Crystal, Symmetry, Case, Method, "avg. 1NN radial relaxation around the defect (+ outward, − inward) [Å]", Displacement d_max of the most displaced host atom [Å]
KLaCl4, R-3m, "neutral Cl vacancy (10-fold site), 24-atom cell", PBE, -0.098, 0.233
TaWO4, "Cmmm, no. 65", "neutral W vacancy, periodic cell with 24 atoms", r2SCAN, 0.150, 0.256
ordered W0.5Mo0.5S0.5Se1.5, "P3m1, no. 156", "neutral S vacancy, periodic cell with 24 atoms", PBE+D3(BJ), -0.047, 0.054
CuSb2AlTe5, "P3m1, no. 156", "neutral Al antisite on the Cu site, periodic cell with 36 atoms", PBE+D3(BJ), 0.040, 0.257
ordered Ge0.2Si0.8, "Cm, no. 8", "neutral Ge vacancy (site 2 of 2), periodic cell with 30 atoms", PBE, -0.346, 0.523
CuZn, "R-3m, no. 166", "neutral Cu antisite on the Zn site, periodic cell with 32 atoms", PBEsol, -0.020, 0.037
ScSi2NbTe8, Cm, "neutral Si vacancy (next to 1 Sc and 3 Te), 36-atom cell", PBEsol, -0.011, 0.213
ordered W0.75Mo0.25Ge0.25Si1.75, "Cm, no. 8", "neutral Si vacancy (site 7 of 7), periodic cell with 36 atoms", PBEsol, -0.029, 0.144